First-principles data

r2SCAN molecular dynamics run on Ge(100)-(2×1), with one OH and one H on each dimer, and every OH on the same side of the row, recoil ejection of GeH from the surface, kick along the outward normal to the group GeH as a whole, which has 3 Ge-Ge bonds to the surface and whose Ge lies 2.12 Å below the highest atom, 1.28 nm² cell at 0 K, one trajectory after a recoil of 8.223 eV finished: attractive force drawing GeH back to the surface after 11.8 fs = 3.08 eV/Å, attractive force drawing GeH back to the surface after 23.8 fs = 4.07 eV/Å, attractive force drawing GeH back to the surface after 38.8 fs = 2.66 eV/Å, attractive force drawing GeH back to the surface after 55.3 fs = 1.27 eV/Å, attractive force drawing GeH back to the surface after 75.67 fs = 1.31 eV/Å, attractive force drawing GeH back to the surface after 98.26 fs = 0.75 eV/Å